First-principles data

According to MS-B86bl, ordered In₀.₇₅Ga₀.₂₅Sb₀.₂₅As₀.₇₅ (space group #156) has a volume of 29.2 Å³ per atom. According to r2SCAN, Ag₄Nb (space group #87) (-2% biaxial strain in the (001) plane) has a density of states within about 0.2 eV of the Fermi level of 0.806 states/eV per atom, an energy relative to the unstrained cell of 4.586 meV/atom and a mean in-plane stress, positive in tension of -2.508 GPa.